Computed values

| compound | space group | functional | plasma energy ħω_p [eV] | vF,rms [×10⁵ m/s] | product of electrical resistivity ρ and carrier mean free path λ [×10⁻¹⁶ Ω m²] | lowest plasma frequency ωp [eV] | largest principal plasma frequency [eV] | figure of merit ρλ along the optimal transport axis [×10⁻¹⁶ Ω m²] |
|---|---|---|---|---|---|---|---|---|
| Ga₂Zn₆Au | Immm | DFT-r2SCAN | 7.12 | 10.5 | 11.0 | 6.80 | 7.40 | 10.1 |